First-principles data

When PbCdSTe (R3m) ((0001) biaxial strain, ε = +1.5%) is calculated with r2SCAN meta-GGA, the mean atomic volume is 27.6 Å3/atom.
When Co₃CuAg₄ intermetallic (P4/mmm) is calculated with mBEEF, the magnetic moment is 0.71 Bohr magnetons per atom.
When K2ReF6 (P-3m1) is calculated with DFT-LDA (remark: doubtful: it includes the strain energy of another functional's geometry), the formation energy is -2.62 eV/atom.
When TiMo₄In intermetallic (F4̄3m) is calculated with HSE06 hybrid DFT, the near-Fermi-level density of states (DOS, window half-width ≈ 0.2 eV) is 0.636 states/eV per atom.